Simulation summary

DFT-r2SCAN run on BaZn₂Sb₂ (space group P-3m1, trigonal) finished: compression modulus = 45 GPa